{"formula": "In2Ga3As3Sb2", "sg": "R3m", "xc": "PBEsol", "remark": "without LO-TO splitting", "top zone-centre optical mode [cm^-1]": 253}
{"formula": "SiTe2", "sg": "Ibam", "case": "at 6 GPa", "xc": "rVV10", "remark": "without LO-TO splitting", "top zone-centre optical mode [cm^-1]": 368}
{"formula": "AuGe2Li", "sg": "P-6m2", "xc": "PET-MAD-S 1.6 (machine-learned potential)", "remark": "without LO-TO splitting", "top zone-centre optical mode [cm^-1]": 415}
{"formula": "N2Ta3V", "sg": "P3m1", "xc": "PET-OMat-S (machine-learned potential)", "remark": "without LO-TO splitting", "top zone-centre optical mode [cm^-1]": 565}
{"formula": "Ga2In5P7", "sg": "R3m", "xc": "PBEsol", "remark": "without LO-TO splitting", "top zone-centre optical mode [cm^-1]": 363}
{"formula": "W2S", "sg": "P4/nmm", "xc": "rVV10", "remark": "without LO-TO splitting", "top zone-centre optical mode [cm^-1]": 260}
{"formula": "PPdRu", "sg": "P4/nmm", "xc": "MACE-MPA-0 (machine-learned potential)", "remark": "without LO-TO splitting", "top zone-centre optical mode [cm^-1]": 402}
{"formula": "O4PtV", "sg": "I4_1md", "xc": "MACE-MPA-0 (machine-learned potential)", "remark": "not the ground state; without LO-TO splitting", "top zone-centre optical mode [cm^-1]": 648}